| Crystal | Space group | System | Theory | Remark | Result |
|---|---|---|---|---|---|
| atomic oxygen adsorbed on ruthenium (10-15) with oxygen preadsorbed at 8.9 atoms/nm² | - | slab area 1.35 × 10⁻¹⁴ cm² per cell | rev-vdW-DF2 | the layer rearranges into a higher form than its reference, and a lower one may exist; the search may have missed a lower arrangement of the layer | work-function difference between the surface with and without the adsorbate -0.06 eV; largest harmonic frequency of the adsorbed species 611 cm^-1 |
| Ge- and Ce-codoped o-ZrO2 (Pca2₁), Ge at 6.25% and Ce at 6.25% of the cation sublattice | - | at zero stress, single quasirandom Zr28Ge2Ce2O64 supercell without domain walls, tensor axes: 1 long axis, 3 along P (P = 0 in fluorite) | PBEsol | not checked against measurements | piezoelectric modulus e33 -2.15 C/m2; piezoelectric modulus e31 -1.55 C/m2; piezoelectric modulus e32 -2.24 C/m2; piezoelectric modulus e15 -0.34 C/m2; piezoelectric modulus e24 1.26 C/m2 |
| gas-phase oxidative addition Ru(CH3)Cp(CO) + HBr → RuH(CH3)CpBr(CO) | - | - | ωB97X-D3(BJ) | - | Hirshfeld charge of Ru in the first reactant 0.32 e; Br–H interatomic distance for the bond undergoing reaction in the second reactant 1.42 Å; BO_Mayer(Br–H) of the reacting bond in reactant 2 0.99; charge on the bromine centre in the second reactant by Hirshfeld partitioning -0.10 e |
| amorphous Ga2O3 | - | O atom (bonded to 3 Ga; 3.32 Å from the defect) at an O vacancy with one H 2.3 Å away (charge -1; as H on metal; the missing O was bonded to 3 Ga; the metals nearest to the vacant site are Ga at 1.0 Å, Ga at 1.7 Å, Ga at 3.0 Å, Ga at 3.5 Å and Ga at 3.6 Å) | HSE06 on r²SCAN geometries | such values missed their lab check; a learned potential made the glass; metals trap two of the electrons; includes a lasting rearrangement of the glass | NQCC C_Q for ¹⁷O 5.64 MHz |
| baddeleyite-type hafnia | - | (Nb_Hf + Sn_Hf) complex, charge -2, spin 1/2, about C1 symmetry, nucleus: O with 3 Hf at 2.07 to 2.32 Å and 1 Nb at 2.27 Å, 2.27 Å from the atom with the most spin | r²SCAN on HSE06 geometries | - | integrated spin magnetization in the atom's Voronoi volume 0.032 electrons |
| initially clean Ag(100) after adsorption of 3.0 F atoms per nm² | - | periodic surface cell, 1.33 nm² in area | r²SCAN+rVV10 | from a provisional projection | mean ICOHP of the intact Ag–Ag back bonds before modification, for surface Ag bonded to 1 F of the added atoms -0.65 eV; final-state average ICOHP of the unbroken back bonds to Ag of surface Ag atoms having 1 added F neighbors -0.61 eV |
| CoSi2-on-CoSi2(110) thermal ALD (Co/Si-terminated starting surface, Co(CH2CHCH2)(CO)3 pulse then SiH2Cl2 pulse) | - | doses: 10 Pa for 2 s then 100 Pa for 10 s, with 5 s purges | a mean-field microkinetic model on rev-vdW-DF2 (worse than guessing on published processes) | this model missed its lab check; the model has no sink for the precursor's carbon, so any that stays limits growth; some by-products' volatility is assumed; saturation is unsure, as dense layers rebuild the surface; no growth of CoSi2, with solid C favoured; that may be false, as this functional puts deposition too far uphill; not yet steady | net per-cycle Co growth at 100 °C 0.015 atoms/nm²; net per-cycle Si growth at 100 °C 0.030 atoms/nm²; net per-cycle Co growth at 200 °C 0.00 atoms/nm²; net per-cycle Si growth at 200 °C 0.0083 atoms/nm²; net per-cycle Co growth at 300 °C 0.00 atoms/nm²; net per-cycle Si growth at 300 °C 0.0062 atoms/nm² |
| reaction Mo(CH3C(CH2)(CH3)N)((CH3)3CN)* → Mo((CH3)3CN)* + CH3C(CH2)(CH3)N* on Mo/Si-terminated tetragonal MoSi2(110) | - | - | r²SCAN+rVV10//rev-vdW-DF2 | the same calculation in rev-vdW-DF2 missed its lab check | activation energy from the adsorbed reactant 1.51 eV |
| a-InGaZnO (In:Ga:Zn = 1:4:1) | - | O atom (bonded to 3 Ga; 3.34 Å from the defect) at interstitial H (charge +1; as a hydroxyl; nearest metals Ga at 2.3 Å, Ga at 2.4 Å, Ga at 2.7 Å, Ga at 3.0 Å and Ga at 3.0 Å) | LAK on r²SCAN geometries | such values missed their lab check; a learned potential made the glass | NQCC C_Q for ¹⁷O 4.67 MHz |
| α-quartz SiO2 | P3221 | C on O's site next to interstitial Cu, in its lowest form at each charge | DD-r²SCAN | the spin is unsure; the supercell may bias an open shell's anisotropy; not checked against measurements | rate of change of the formation energy with equibiaxial tensile strain in (001), charge +1, Fermi level at the top of the valence band -85 meV/%; strain sensitivity of the defect formation energy under [100] uniaxial tensile stress, signed minimum over orientations (q = +1, Fermi level at VBM) -69 meV/%; formation energy change per unit tensile strain under [100] uniaxial stress, highest value over orientations, q = +1, E_F at the valence band maximum -12 meV/% |
| a-SiBCN containing 8 at.% H (Si28B24N54C8H10 cell) | - | reaction B-N + HBr → B-Br + H-N of one molecule with one B-N bond, at one 1.47 Å bond picked for a low product, with the attacked B bonded to 3 N, and the leaving N to 3 B at angles of 96° and 118° to the bond, at the transition state | r²SCAN+rVV10 | the glass is a bond-switching model; the attacked bond doesn't fully break | Bader charge on the attacked B atom 2.25 e; Bader charge on the leaving N atom -2.14 e; Bader charge q of the Br from the incoming molecule -0.41 e; Bader charge of the transferred hydrogen 0.36 e |
| O vacancy with added 2 F near the interface of La-doped HfO2/SiO2 on Si(001) | - | 0.2 Å into amorphous HfO2 from interface 2, the first SiO2/HfO2 interface | HISS | one site in one model; includes a wider rearrangement of the stack; a lower structure may be missing; not checked against measurements | passivation reaction energy referenced to molecular F2 (E_F at Si mid-gap, negative = exothermic) -8.41 eV; passivation reaction energy (negative if exothermic) from 2 HF, releasing H2 (Fermi level at mid-gap of Si) -2.33 eV |
| cubic indium phosphide | F-43m, no. 216 | P-site O impurity at the Lomer edge dislocation with In core, Burgers vector 1/2⟨110⟩, line along ⟨110⟩, glide plane (001), core structure: 5/7 ring, one defect per 16.7 Å of line | r²SCAN | this method missed its lab check in Si; includes the potential of a charged line, which depends on the cell; the crystal between the cell's cores is strongly sheared | segregation energy to the dislocation with E_F at VBM + 0.37 eV, sign chosen so that positive means attraction 1.62 eV; segregation energy to the dislocation with E_F at VBM + 0.61 eV, sign chosen so that positive means attraction 1.62 eV |
| MgO | Fm-3m | Li on Mg's site next to Ti on Mg's site, charge +1, atom: O with 1 Ti at 1.93 Å, 4 Mg at 2.10 to 2.26 Å and 1 Li at 2.25 Å, 1.9 Å from the defect | r²SCAN | - | net Bader charge on O in the ground state -1.47 e; change in O Bader charge relative to the perfect crystal 0.20 e |
| yttrium and tungsten co-doped ZrO2, antipolar orthorhombic phase (Pbca), at 6.25% and 3.12% of cation sites, respectively | - | σ = 0, single SQS configuration, Zr29Y2WO64 | r²SCAN+rVV10 | - | effective coordination of Y atoms 6.9; average length of bonds to Y 2.269 Å; effective coordination of Zr atoms 6.8; average length of bonds to Zr 2.149 Å; effective coordination of W atoms 6.6; average length of bonds to W 1.982 Å |
| CH2N–H bond-breaking step CH3N* → CH2N* + H* on Al-terminated D023-ZrAl3(110) | - | - | r²SCAN+rVV10//rev-vdW-DF2 | not checked against measurements | Δ_rE for separately adsorbed species 0.26 eV |